r2SCAN+U shifted to the HSE06 gap predicts that NiFeSnO4 (Imma, orthorhombic) has a calculated onset above band gap of 1.60 eV, an onset of direct absorption at 10 per μm of 4.52 eV, a direct absorption at 589 nm of 0.013 per μm and an efficiency of an ideal solar cell 0.5 μm thick by direct absorption of 1.9 %.
r2SCAN shifted to the HSE06 gap gives LiSbSeS (Cc, monoclinic) a calculated onset above band gap of 0.02 eV, an onset of direct absorption at 10 per μm of 0.77 eV, a direct absorption at 589 nm of 55 per μm and an efficiency of an ideal solar cell 0.5 μm thick by direct absorption of 5.3 %.
r2SCAN+rVV10 shifted to the HSE06 gap predicts that FrK2Ag3Bi2 (R-3m, rhombohedral) has a calculated onset above band gap of 0.12 eV, an onset of direct absorption at 10 per μm of 1.98 eV, a direct absorption at 589 nm of 26 per μm and an efficiency of an ideal solar cell 0.5 μm thick by direct absorption of 28.6 %.
r2SCAN shifted to the HSE06 gap predicts that Cs4IrO4 (C2/m, monoclinic) has a calculated onset above band gap of 0.04 eV, an onset of direct absorption at 10 per μm of 3.88 eV, a direct absorption at 589 nm of 0.00 per μm and an efficiency of an ideal solar cell 0.5 μm thick by direct absorption of 8.7 %.
r2SCAN+rVV10 shifted to the HSE06 gap gives Li2CaNpTe4 (P2/m, monoclinic) a calculated onset above band gap of 0.30 eV, an onset of direct absorption at 10 per μm of 1.71 eV, a direct absorption at 589 nm of 16 per μm and an efficiency of an ideal solar cell 0.5 μm thick by direct absorption of 24.4 %.
r2SCAN+rVV10 shifted to the HSE06 gap gives C28H22Ag2Cl2O8 (P-1, triclinic) a calculated onset above band gap of 0.00 eV, an onset of direct absorption at 10 per μm of 2.65 eV, a direct absorption at 589 nm of 0.00 per μm and an efficiency of an ideal solar cell 0.5 μm thick by direct absorption of 6.8 %.
r2SCAN shifted to the HSE06 gap predicts that Li2CuN (Pnma, orthorhombic) has a calculated onset above band gap of 0.41 eV, an onset of direct absorption at 10 per μm of 1.59 eV, a direct absorption at 589 nm of 16 per μm and an efficiency of an ideal solar cell 0.5 μm thick by direct absorption of 18.6 %.
r2SCAN+rVV10 shifted to the HSE06 gap predicts that HgBeTe2 (P-4m2, tetragonal) has a calculated onset above band gap of 0.37 eV, an onset of direct absorption at 10 per μm of 2.41 eV, a direct absorption at 589 nm of 5.9 per μm and an efficiency of an ideal solar cell 0.5 μm thick by direct absorption of 21.1 %.
r2SCAN+rVV10 shifted to the HSE06 gap predicts that C15H12F3N3 (P-1, triclinic) has a calculated onset above band gap of 0.01 eV, an onset of direct absorption at 10 per μm of 3.18 eV, a direct absorption at 589 nm of 0.00 per μm and an efficiency of an ideal solar cell 0.5 μm thick by direct absorption of 3.0 %.
r2SCAN shifted to the HSE06 gap predicts that Rb2NpW3O12 (R-3m, rhombohedral) has a calculated onset above band gap of 0.21 eV, an onset of direct absorption at 10 per μm of 2.78 eV, a direct absorption at 589 nm of 0.00 per μm and an efficiency of an ideal solar cell 0.5 μm thick by direct absorption of 11.9 %.
r2SCAN shifted to the HSE06 gap+SOC gives CsPbSeF (R-3m, rhombohedral) a calculated onset above band gap of 0.20 eV, an onset of direct absorption at 10 per μm of 1.82 eV, a direct absorption at 589 nm of 13 per μm and an efficiency of an ideal solar cell 0.5 μm thick by direct absorption of 23.4 %.
r2SCAN+rVV10 shifted to the HSE06 gap gives MgCd2ZnTe4 (I-4) a calculated onset above band gap of 0.03 eV, an onset of direct absorption at 10 per μm of 3.25 eV, a direct absorption at 589 nm of 0.00 per μm and an efficiency of an ideal solar cell 0.5 μm thick by direct absorption of 18.4 %.
r2SCAN shifted to the HSE06 gap gives Na5CoO2Te (P4/mmm, tetragonal) a calculated onset above band gap of 0.02 eV, an onset of direct absorption at 10 per μm of 4.12 eV, a direct absorption at 589 nm of 0.00 per μm and an efficiency of an ideal solar cell 0.5 μm thick by direct absorption of 10.5 %.
r2SCAN+rVV10 shifted to the HSE06 gap predicts that zirconium(IV) sulfide (R-3m, rhombohedral) has a calculated onset above band gap of 0.91 eV, an onset of direct absorption at 10 per μm of 2.61 eV, a direct absorption at 589 nm of 0.00 per μm and an efficiency of an ideal solar cell 0.5 μm thick by direct absorption of 7.2 %.
r2SCAN+rVV10 shifted to the HSE06 gap gives Ba3WP4 (Pbca, orthorhombic) a calculated onset above band gap of 0.13 eV, an onset of direct absorption at 10 per μm of 1.72 eV, a direct absorption at 589 nm of 31 per μm and an efficiency of an ideal solar cell 0.5 μm thick by direct absorption of 30.2 %.
r2SCAN+rVV10 shifted to the HSE06 gap predicts that RhH2Cl6 (C2/c, monoclinic) has a calculated onset above band gap of 0.02 eV, an onset of direct absorption at 10 per μm of 1.64 eV, a direct absorption at 589 nm of 4.7 per μm and an efficiency of an ideal solar cell 0.5 μm thick by direct absorption of 31.8 %.